With r2SCAN-D4//ωB97X-D3(BJ), we obtain for the gas-phase ion-pair formation e⁻ + GeMe3(OAc) → GeMe3⁺ + OAc⁻ + e⁻ (remark: not checked against measurements) a minimum energy thermochemically required for the reaction at 0 K of 7.54 eV. Calculations on the bond scission of adsorbed RuH<sub>2</sub>(PF<sub>3</sub>)<sub>2</sub> that gives RuH(PF<sub>3</sub>)<sub>2</sub>* and H* on ruthenium (0001) with harmonic transition-state theory on r2SCAN+rVV10//rev-vdW-DF2 (remark: the same calculation in rev-vdW-DF2 missed its lab check on barriers; a ligand is bound by another atom than usual) yield a log10(k<sub>f</sub>/s⁻¹) at 200 °C of 11.9, a log10(k<sub>f</sub>/s⁻¹) at 300 °C of 12.1 and a log10(k<sub>f</sub>/s⁻¹) at 400 °C of 12.3. With r2SCAN+rVV10//rev-vdW-DF2, we obtain for the reaction Mo(PhMe)2* + O* → Mo(cyclo[C(CH2)CHCHCHCHCH])(PhMe)* + OH* on Mo(110) (remark: the same calculation in rev-vdW-DF2 missed its lab check) an E<sub>act</sub> vs. separately adsorbed reactants of 1.27 eV. Calculations on the reaction [C2H3O2]* + MoCl5 → Cl* + [C2H3O2]MoCl4* at a full inhibitor layer of acetic acid (bound by AcOH → C2H3O2* + ½ H2; 7.2 per nm²), less one molecule per cell, on clean Pt(111) (1.67 nm² supercell, gas pressure 10 Pa) with transition-state theory on rev-vdW-DF2//r2SCAN+rVV10 (remark: not checked against measurements; each molecule is taken to wait as the bound ion; the adsorbed precursor is ionized, so this holds only at about one per cell; with estimated vibrations) yield an activation energy for reaction out of the adsorbed state from the Arrhenius equation at 400 °C of 0.95 eV, a log k (base 10, k in s⁻¹) for the surface reaction from the adsorbed state at 400 °C of 4.8 and a log10(r<sub>fwd</sub> / s⁻¹) per site at 400 °C, reverse reaction neglected of 0.4. Calculations on the reaction N-[C3H7Cl2Si]* + HfCp(NMe2)3 → N-Hf(C5H5)(NMe2)2* + [C3H7Cl2Si]NMe2 (HfCp(NMe2)3 = (cyclopentadienyl)tris(dimethylamido)hafnium) at a full inhibitor layer of trichloro(propyl)silane (bound by Si(nPr)Cl3 + H* → SiC3H7Cl2* + HCl; 2.6 per nm²) on amorphous Si3N4 with 4.3 NH2 and 4.3 NH per nm² (1.16 nm² cell) with HSE06-D3(BJ)//r2SCAN+rVV10 (remark: not checked against measurements; from a constrained structure, not a true saddle; its edge-sharing tetrahedra may be unusually reactive; one patch of a glass that a learned potential made; the slab has a lower form) yield an E<sub>TS</sub> − E(separated reactants) of 6.53 eV and an E<sub>a</sub> from the adsorbed state of 7.35 eV. With optB88-vdW//rev-vdW-DF2, we obtain for AlCpCl2 adsorbed on Al-terminated Al3Ti(110) (remark: the same calculation in rev-vdW-DF2 missed its lab check) a binding energy to the surface (negative if bound) of -2.18 eV and a formation energy referenced to solid Al and gas-phase CH<sub>4</sub>, HCl and H<sub>2</sub> of 1.24 eV. With B2GP-PLYP-D3(BJ)//ωB97X-D3(BJ), we obtain for the gas-phase dissociative electron attachment e⁻ + In(NEtMe)2 → In(NEtMe) + NEtMe⁻ (remark: not checked against measurements) a minimum energy thermochemically required for the reaction at 0 K of 0.04 eV. With optB88-vdW//rev-vdW-DF2, we obtain for the surface reaction cyclo[CH(SiCl)CHCHCHCH]* → (C5H5)* + SiCl* over the Si-terminated (10-12) plane of NbSi<sub>2</sub> (remark: not checked against measurements) a reaction energy with each species adsorbed separately of -0.29 eV. With rev-vdW-DF2 on r2SCAN+rVV10 geometries, we obtain for the reaction Si-C + NH3 → Si-NH2 + H-C of one molecule with one Si-C bond in hydrogenated amorphous silicon carbon nitride (SiCN:H) with 39 at.% H (model composition Si<sub>36</sub>N<sub>22</sub>C<sub>28</sub>H<sub>54</sub>) (one bond selected for low E<sub>TS</sub>, r = 1.92 Å, θ(Si–C–X) = 93°/102°/146°, nearest neighbors of attacked Si: 2 N and 2 C, of leaving C: 1 H and 3 Si) (remark: not checked against measurements; the glass is a bond-switching model) a reactant complex energy with respect to the isolated molecule and the empty glass of -0.45 eV. Calculations on an O atom (bonded to 1 Ga and 2 Zn; 2.80 Å from the defect) at an O vacancy (charge +2; the missing O was bonded to 1 Ga and 3 Zn; nearest metals Zn at 1.9 Å, Zn at 2.4 Å, Ga at 2.8 Å, Zn at 3.0 Å and Zn at 3.1 Å) in amorphous indium gallium zinc oxide with an atomic ratio of In:Ga:Zn = 1:3:6 with HSE06 on r2SCAN geometries (remark: such values missed their lab check; a learned potential made the glass) yield a ¹⁷O QCC (C_Q) of 4.53 MHz. With LC-ωPBE-D3(BJ)/SMD//B3LYP-D4 with no outer waters, we obtain for the aqueous equilibrium [B(OH)3] + C6H8O7 ⇌ [B(C6H6O7)(OH)(H2O)] + H2O (ligand, in any protonation state: citrate) (remark: not checked against measurements, and ωB97M-V/SMD's mean absolute error on binding constants is 8.1 log units) a log_10 K (25 °C) of -2.1. Calculations on an O atom (bonded to C, and to Al of the surface) of intact adsorbed benzaldehyde on amorphous Al<sub>2</sub>O<sub>3</sub> with 7.2 OH groups/nm² (0.90 nm⁻² coverage) with r2SCAN on r2SCAN+rVV10 geometries (remark: one small patch, and a learned potential made the glass; the surface is metastable, as it has a lower form) yield an O Bader charge (ground state) of -1.25 e. Calculations on a free-standing wire, 0.45 nm across and running along [110], of Nb (niobium) (Im-3m) (4-atom repeat unit, axial transport at 300 K) with r²SCAN (remark: not checked against measurements; magnetic here, unlike the bulk, perhaps spuriously; another spin state competes) yield a conductance in the ballistic limit of 1.67 G₀, a conductance per unit cross-section in the ballistic limit of 0.830 ×10¹⁵ S/m², a ballistic conductance per unit area relative to bulk of 0.450, a relative conductivity σ/σ<sub>bulk</sub> (constant-τ approximation, same τ for both) of 0.381 and a relative contribution of the higher-conductance spin channel to the ballistic conductance of 50 %. With GGA-PBEsol, we obtain for Mo on the Ga site in GaAs (gallium arsenide) (net charge: +1, number of unpaired electrons: 2) (remark: from a small supercell, whose images affect the defect strongly) a d(Mo–As) for the 4 closest As atoms of 2.44 Å and a stretching force constant between molybdenum and each of its 4 nearest arsenic atoms of 9.0 eV/Å². Calculations on Al-substituting Mn at the [001] symmetric tilt Σ5 (310) grain boundary in CsCl-type RhAl (solute on the roomiest Al site, 0.84 nm² of boundary per solute atom) with r²SCAN (remark: not checked against measurements) yield an impurity segregation energy with respect to a substitutional lattice site in bulk RhAl (negative if bound) of -0.07 eV. With GGA-PBEsol, we obtain for Co at an Al site of the [001] Σ5 (310) symmetric tilt grain boundary in θ-CuAl<sub>2</sub> (solute coverage of one atom per 0.91 nm²) (remark: not checked against measurements; a lower, rearranged form isn't counted) an effect of solute on work of separation, per solute atom, Rice-Wang (positive = cohesion-enhancing, negative = embrittling), ground-state solute site on either fracture surface of 0.67 eV. Calculations on Se on the O site in monoclinic hafnium oxide (P2<sub>1</sub>/c) (O site with 3 Hf ligands, mean bond length 2.08 Å, net spin moment 1 μB when the charge is +3 and 0 μB when it is +2) with DD-r2SCAN (remark: it has rearranged away from the named sites; one charge is never the lowest (negative U); such values missed their lab check) yield a full width at half maximum of the emission band at 0 K for electron capture at charge +3 of 0.47 eV. With HSE, we obtain for S adatom on free-standing monolayer 2H-WSe<sub>2</sub> (remark: the same atoms are lower as another defect; such sites, shapes and spins missed their lab check) a h_S above the outer atomic plane (q = -1) of 2.21 Å and a Bader net charge on sulfur in charge state -1 of -0.55 e. With transition-state theory on optB88-vdW//r2SCAN+rVV10, we obtain for H2 adsorbed on a full inhibitor layer of acetic acid (bound by AcOH + OH* → C2H3O2* + H2O; 3.9 per nm²) on amorphous Ta<sub>2</sub>O<sub>5</sub> with 4.7 OH/nm² (1.27 nm² supercell, gas pressure 10 Pa) (remark: r2SCAN+rVV10 missed its lab check on layers' densities and losses; one patch of a glass that a learned potential made; the reference surface relaxed to a lower form; the slab has a lower form) a lg θ<sub>eq</sub> for molecular adsorption at 250 °C, with no reactions considered of -7.3. With PBEsol + transition-state theory with r2SCAN vibrations, we obtain for Al_ads on Al-terminated D0_22-Al<sub>3</sub>Nb(110) (without reconstruction, thermodynamically most stable termination) (remark: the same calculation in r2SCAN missed its lab check on pure metals' adatoms) a decimal logarithm of the defect diffusivity in cm²/s for surface migration along [-110] at 300 °C of -8.7, a log10 of the surface mass-transport diffusivity δD (cm³/s) at 100 °C along [-110], stoichiometric crystal of -28.1, a log10 of the surface mass-transport diffusivity δD (cm³/s) at 300 °C along [-110], stoichiometric crystal of -21.2 and a log10 of the surface mass-transport diffusivity δD (cm³/s) at 400 °C along [-110], stoichiometric crystal of -19.3. With r2SCAN with spin–orbit coupling, we obtain for the Hf-Cd compound Hf<sub>2</sub>Cd (I4/mmm) (r2SCAN-relaxed structure) an areal ballistic conductance for transport normal to the (001) plane of 0.340 ×10¹⁵ S/m², an areal ballistic conductance for transport normal to the (100) plane of 0.418 ×10¹⁵ S/m², an areal ballistic conductance for transport normal to the (110) plane of 0.468 ×10¹⁵ S/m², an areal ballistic conductance for transport normal to the (101) plane of 0.419 ×10¹⁵ S/m² and an areal ballistic conductance for transport normal to the (111) plane of 0.468 ×10¹⁵ S/m². With PBE0-D3(BJ)//ωB97X-D3(BJ), we obtain for the gas-phase ion-pair formation e⁻ + SiMe3(OEt) → SiMe2(OEt)⁺ + CH3⁻ + e⁻ (remark: not checked against measurements) a minimum energy thermochemically required for the reaction at 0 K of 9.84 eV. Calculations on a C atom (in C9H15Pt; bonded to H, 2 C and Pt; one of 3 alike) of the adsorbed product of the step Pt(MeCp)Me3 → C9H15Pt* + H* (Pt(MeCp)Me3 dissociates at a C-H bond of the ring's methyl) on Ir(111), with a quarter layer of O in fcc hollows (2×2) (coverage 0.98 per nm²) with r2SCAN on r2SCAN+rVV10 geometries (remark: the product may have lower forms) yield a C Bader charge (ground state) of -0.21 e, a C Bader charge (core-hole state, incl. hole charge) of -1.22 e, a ΔN<sub>Bader</sub> of the adsorbate (core-hole state minus ground state, overestimates charge transfer) of 0.68 and a highest minus lowest initial-state C 1s core-level shift (CLS) among like atoms of 0.16 eV. Calculations on ZnO (P63mc) (wurtzite structure, in shear on (11-22) along [-1-123], other stresses relaxed) with r²SCAN yield an interatomic distance of the most elongated Zn-O neighbor pair at 0% applied shear strain of 1.973 Å, an interatomic distance of the most elongated Zn-O neighbor pair at 1.4% applied shear strain of 1.973 Å, an interatomic distance of the most elongated Zn-O neighbor pair at 3.5% applied shear strain of 1.973 Å, an interatomic distance of the most elongated Zn-O neighbor pair at 7% applied shear strain of 1.975 Å, an interatomic distance of the most elongated Zn-O neighbor pair at 10.5% applied shear strain of 1.977 Å and an interatomic distance of the most elongated Zn-O neighbor pair at 14% applied shear strain of 1.981 Å.